Simulation summary

[r²SCAN] Sr2PtAuGa4 (Amm2, no. 38): N(EF) including spin-orbit coupling = 0.39 per eV per atom